Computed values

amorphous phase of InGaZnO4 (270 K/ps quench), O atom (bonded to 1 In, 1 Ga and 1 Zn; 3.15 Å from the defect) at an O vacancy (charge 0; the missing O was bonded to 2 In and 2 Zn; nearest metals In at 1.4 Å, Zn at 2.0 Å, Zn at 2.0 Å, Zn at 3.3 Å and Ga at 3.3 Å)
functional: HSE06 on r²SCAN geometries
remark: such values missed their lab check; a learned potential made the glass; the structure isn't a minimum in HSE06; includes a lasting rearrangement of the glass
electric quadrupole coupling constant C_Q of the O-17 nucleus: 5.17 MHz